Computed values

At the r2SCAN ΔSCF on r2SCAN+rVV10 geometries level, an F atom (in F5W; bonded to W; one of 5 alike) of the adsorbed product of the step Si-H* + WF6 → Si-WF5* + HF on Si0.5Ge0.5(100)-(2×1), with one H on each dimer atom (coverage 0.82 per nm²) (remark: not checked against measurements; one random arrangement of the alloy; the product may have lower forms) shows a F 1s BE shift, initial-state part (reference: F bonded to W in gas-phase WF₆) of -1.24 eV.

According to r2SCAN ΔSCF on r2SCAN+rVV10 geometries, an F atom (bonded to Mo; F-Mo 1.84 Å; one of 2 alike) of intact adsorbed MoF6 on HfO₂(001) (monoclinic, hydroxylated, bridging OH at 7.6 nm⁻²) (θ = 0.95 nm⁻²) (remark: not checked against measurements; at best metastable, as a reacted form is lower) has a F 1s BE shift, initial-state part (reference: F bonded to Mo in gas-phase MoF₆) of -1.42 eV.